Calculated properties

| Compound | Space group | Case | Method | Remark | E_surf [J/m2] |
|---|---|---|---|---|---|
| Er₂RhSi₃ (012) surface | Fmmm | - | r2SCAN+rVV10 | - | 1.8 |
| GdIn₆GaSe₂₀ (100) surface | P2₁ | - | r2SCAN+rVV10 | - | 0.3 |
| Zr5Ir3C | P63/mcm | (21-32) surface | r2SCAN meta-GGA | perhaps lowered by a distortion | 1.9 |
| Ni5AlSi | P4/mmm | (100) surface | r2SCAN meta-GGA | - | 2.3 |
| Nb3Ni2Si | Imma | (110) surface, no spin | r2SCAN meta-GGA | - | 2.5 |
| CaNi₄Ga₆ (112̄0) surface | P6̄m2 | non-spin-polarized | r2SCAN meta-GGA | - | 1.2 |
| Ta₂Re (112) surface | I4/mmm | - | r2SCAN meta-GGA | - | 3.4 |
| Zn2Br2ClF | Cmc21 | (021) surface | r2SCAN meta-GGA | - | 0.1 |